## Cr2MnSi6 in No. 21
r2SCAN + SOC results
MAE/V: 0.0052 MJ/m³
E_MAE: 0.0017 meV per magnetic atom

## CaV2O4 in No. 20
r2SCAN + SOC results
MAE/V: 0.15 MJ/m³
E_MAE: 0.035 meV per magnetic atom

## Ni9In2Sn in P4/mmm
r2SCAN + SOC results
MAE/V: -0.075 MJ/m³
E_MAE: -0.0088 meV per magnetic atom

## Y5CoZn4 in P4/mmm
r2SCAN + SOC results
MAE/V: -0.065 MJ/m³
E_MAE: -0.089 meV per magnetic atom

## CrFe5Al6 in No. 65
r2SCAN + SOC results
MAE/V: 0.020 MJ/m³
E_MAE: 0.0033 meV per magnetic atom

## MnRhPt2 in No. 123
r2SCAN + SOC results
MAE/V: -4.30 MJ/m³
E_MAE: -1.6 meV per magnetic atom

## La4CoIn3 in No. 123
r2SCAN + SOC results
MAE/V: -0.24 MJ/m³
E_MAE: -0.35 meV per magnetic atom

## VFe14Co in No. 65
r2SCAN + SOC results
MAE/V: 0.040 MJ/m³
E_MAE: 0.0029 meV per magnetic atom

## LaCo2Al in No. 194
r2SCAN + SOC results
MAE/V: -1.30 MJ/m³
E_MAE: -0.32 meV per magnetic atom

## ZrMn4As2 in No. 136
r2SCAN + SOC results
MAE/V: -0.18 MJ/m³
E_MAE: -0.030 meV per magnetic atom

## CuCrZrSe4 in Imma
r2SCAN + SOC results
MAE/V: 0.011 MJ/m³
E_MAE: 0.010 meV per magnetic atom

## YSc2Fe in P4/mmm
r2SCAN + SOC results
MAE/V: -0.019 MJ/m³
E_MAE: -0.011 meV per magnetic atom